First-principles data

The etch step (*Si)(*SiH)SiI2 + HI(g) → (*Si)SiI3 + *SiH2 (HI breaking the Si-Si chain bond; once the site has reacted with 1 HI) on Si(110), with one H on each top Si atom (1.25 nm² cell) was studied in HSE06-D3(BJ)//r²SCAN+rVV10 (remark: not checked against measurements; other bonds change too), where its energy of the product state with respect to the non-interacting reactants equals -1.52 eV.
Within HSE06 on r²SCAN geometries, a Zn atom (bonded to 3 O; 3.17 Å from the defect) at an O vacancy with one H 2.2 Å away (charge -1; as H on metal; the missing O was bonded to 3 Ga; the metals nearest to the vacant site are Ga at 1.6 Å, Ga at 1.6 Å, Ga at 2.5 Å, Ga at 3.2 Å and Ga at 3.3 Å) in amorphous In-Ga-Zn oxide (In:Ga:Zn = 1:3:2) (remark: such values missed their lab check; a learned potential made the glass; metals trap two of the electrons, and in HSE06 such forms are almost never as stable as charge +1) is found to have a ⁶⁷Zn C_Q of 50.5 MHz.
Within r2SCAN, Br_{i} diffusion in cobalt aluminide (Pm-3m, No. 221) (highest-energy transition state of 3D migration, Br with 2 Co and 3 Al neighbors, host Al off-site) (remark: run without spin, though r2SCAN would give the crystal moments) is found to have a minimum Br-Co distance of 2.05 Å, a minimum Br-Al distance of 2.11 Å, a Br offset from the closest perfect-lattice Al position (a vacancy) of 1.39 Å and a site-to-site distance d for the Br jump of 1.24 Å.
Within r²SCAN molecular dynamics, one impact of a neutral 25 eV Ar atom on fluorinated monoclinic HfO2(-111), with 18.3 F per nm², after adding 6.1 HF per nm² (normally incident, aimed 1.12 Å from H at depth 2.2 Å and 0.58 Å from O at depth 2.9 Å, substrate temperature 0 K, depths relative to the highest substrate atom, negative above it) (remark: the total energy wasn't well conserved; one trajectory, not a mean) is found to have an E_kin of the slab at 1.2 fs of 0.00 eV, an E_kin of the slab at 7.1 fs of 0.00 eV, an E_kin of the slab at 13 fs of 0.00 eV, an E_kin of the slab at 18.9 fs of 0.00 eV, an E_kin of the slab at 24.9 fs of 0.01 eV and an E_kin of the slab at 30.8 fs of 0.01 eV.
An O atom (bonded to 1 In and 2 Ga; 3.42 Å from the defect) at interstitial H (charge +1; as a hydroxyl; nearest metals Ga at 2.5 Å, Ga at 2.6 Å, Ga at 2.6 Å, Zn at 2.7 Å and In at 2.8 Å) in amorphous phase of In-Ga-Zn-O with 2:3:1 cation stoichiometry was studied in r2SCAN (remark: not checked against measurements; a learned potential made the glass; without the cell's charged background, about 0.2 eV higher per unit of positive charge; with the core hole its sign may differ), where its initial-state O 1s core-level binding energy shift relative to the O average in the defect-free film equals -0.24 eV and its change in the atom's initial-state O 1s binding energy on introducing the defect equals 0.09 eV.
A Na substitutional on Ga (NaGa) in gallium(III) arsenide (total magnetic moment 0 μB for q = 0 and 1 μB for q = -1) was studied in r2SCAN (remark: the spin is unsure; may be a broken-symmetry spin state; depends on the cell's size), where its mass-weighted structural difference ΔQ = (Σ m_i ΔR_i²)^½ between charge states 0 and -1 equals 3.61 amu^½ Å and its ΔR_max between charge states 0 and -1 equals 0.29 Å.
Within LC-ωPBE-D3(BJ)/SMD//B3LYP-D4, the acidic hydrolysis of Si(SiH3)3–Br (a cluster model for Si after halogen-based etching) at its Si–Br bond by H3O⁺ in water (4 added explicit waters, c(etchant) = 1 mol/L, along the associative path) (remark: this method missed its lab check; the change with temperature is unreliable; rough, as its top isn't a saddle; probably too high, as the hydronium must stay beside the bond) is found to have a log10 of the pseudo-first-order Eyring rate constant per bond in s⁻¹ at 80 °C and 1 mol/L etchant of 4.1 and a log10 of the pseudo-first-order Eyring rate constant per bond in s⁻¹ at 160 °C and 1 mol/L etchant of 3.9.
Within r²SCAN+rVV10, the reaction Si-CH3 + H2S → Si-SH + CH4 of one molecule with one Si-CH3 bond in organosilicate glass (SiCOH) with one methyl group to each Si (modelled as Si22C22O33H66) (mean over 3 typical bonds) (remark: this method missed its lab check on reaction energies; the glass is a bond-switching model) is found to have an energy of reaction (referenced to the free gas and pristine glass, with the byproduct desorbed to the gas phase, negative when favorable) of -0.68 eV.